Calculations on a Zn atom (with a share of the trapped electrons; neighbours O at 1.92, 2.09 and 2.09 Å; nearest metal Zn at 2.32 Å; 2.51 Å from the defect) at interstitial H (charge -1; as a hydroxyl; nearest metals Zn at 2.4 Å, Zn at 2.4 Å, Zn at 2.5 Å, Zn at 2.5 Å and Ga at 2.6 Å) in low-density amorphous InGaZnO4 (4.75 g/cm³) with r²SCAN (remark: such values missed their lab check; a learned potential made the glass; it may ionize in a larger cell; metals trap two of the electrons, and in HSE06 such forms are almost never as stable as charge +1) yield a ⁶⁷Zn NMR quadrupolar coupling parameter C_Q of -22.8 MHz and a quadrupolar asymmetry parameter ηQ of 0.59.
With HSE06 on r2SCAN geometries, we obtain for a Zn atom (bonded to 4 O; 3.52 Å from the defect) at interstitial H (charge -1; as H on metal; nearest metals Zn at 1.7 Å, Zn at 2.0 Å, Zn at 2.2 Å, Zn at 3.0 Å and Ga at 3.2 Å) in amorphous oxide of Ga and Zn in the atomic ratio 1:5 (remark: such values missed their lab check; a learned potential made the glass; usually not the lowest form at this charge) a ⁶⁷Zn NMR quadrupolar coupling parameter C_Q of -11.9 MHz.
Calculations on a Zn atom (neighbours O at 1.90, 1.90 and 1.96 Å; nearest metal Zn at 2.74 Å; 2.41 Å from the defect) at an O vacancy (charge +2; the missing O was bonded to 1 In, 1 Ga and 1 Zn; nearest metals Zn at 2.4 Å, In at 2.9 Å, Ga at 3.2 Å, Ga at 3.3 Å and Ga at 3.4 Å) in amorphous multicomponent oxide with In, Ga and Zn cations in a mole ratio of 1:3:2 with LAK on r2SCAN geometries (remark: such values missed their lab check; a learned potential made the glass) yield a ⁶⁷Zn NMR quadrupolar coupling parameter C_Q of 49.9 MHz and a quadrupolar asymmetry parameter ηQ of 0.41.
With LAK on r2SCAN geometries, we obtain for a Zn atom (bonded to 4 O at 1.92 to 2.11 Å) (the lower in coupling of 2 such) in amorphous oxide of In and Zn in the atomic ratio 1:2 (defect-free, melt-quenched sample 1) (remark: such values missed their lab check; a learned potential made the glass; the sign means little, as η is near 1) a ⁶⁷Zn NMR quadrupolar coupling parameter C_Q of -20.9 MHz.
With r²SCAN, we obtain for a Zn atom (bonded to 4 O; 2.91 Å from the defect) at interstitial H (charge -1; as H on metal; nearest metals Zn at 1.7 Å, Ga at 1.7 Å, Zn at 2.9 Å, Zn at 3.0 Å and In at 3.3 Å) in amorphous multicomponent oxide with In, Ga and Zn cations in a mole ratio of 1:1:2 (remark: such values missed their lab check; a learned potential made the glass; usually not the lowest form at this charge; includes a lasting rearrangement of the glass; the sign means little, as η is near 1) a ⁶⁷Zn NMR quadrupolar coupling parameter C_Q of 21.1 MHz and a quadrupolar asymmetry parameter ηQ of 0.94.
Calculations on a Zn atom (bonded to 4 O; 3.44 Å from the defect) at an O vacancy (charge +2; the missing O was bonded to 2 In and 1 Ga; nearest metals In at 2.2 Å, Ga at 2.5 Å, Zn at 3.2 Å, Zn at 3.3 Å and In at 3.3 Å) in amorphous multicomponent oxide with In, Ga and Zn cations in a mole ratio of 5:1:6 with LAK on r2SCAN geometries (remark: such values missed their lab check; a learned potential made the glass; includes a lasting rearrangement of the glass) yield a ⁶⁷Zn NMR quadrupolar coupling parameter C_Q of -20.3 MHz.
Calculations on a Zn atom (bonded to 4 O at 1.96 to 2.06 Å) in amorphous In-Ga-Zn oxide (In:Ga:Zn = 2:1:1) (defect-free, quenched sample 5) with r2SCAN with semicore states (remark: such values missed their lab check; a learned potential made the glass) yield a ⁶⁷Zn NMR quadrupolar coupling parameter C_Q of -12.8 MHz.
With HSE06 on r2SCAN geometries, we obtain for a Zn atom (bonded to 4 O; 2.91 Å from the defect) at interstitial H (charge -1; as a hydroxyl; nearest metals Zn at 2.6 Å, In at 2.7 Å, In at 2.8 Å, Zn at 2.9 Å and Zn at 2.9 Å) in amorphous oxide of In and Zn in the atomic ratio 1:3 (remark: such values missed their lab check; a learned potential made the glass; it may ionize in a larger cell; metals trap two of the electrons, and in HSE06 such forms are almost never as stable as charge +1) a ⁶⁷Zn NMR quadrupolar coupling parameter C_Q of -18.4 MHz.
Calculations on a Zn atom (bonded to 4 O; 3.37 Å from the defect) at an O vacancy holding two H (charge 0; as two H on metals; the missing O was bonded to 4 Zn; nearest metals Zn at 1.9 Å, Zn at 2.0 Å, Zn at 2.1 Å, Zn at 2.1 Å and Zn at 3.7 Å) in amorphous multicomponent oxide with In, Ga and Zn cations in a mole ratio of 1:1:4 with HSE06 on r2SCAN geometries (remark: such values missed their lab check; a learned potential made the glass; includes a lasting rearrangement of the glass) yield a ⁶⁷Zn NMR quadrupolar coupling parameter C_Q of -18.8 MHz.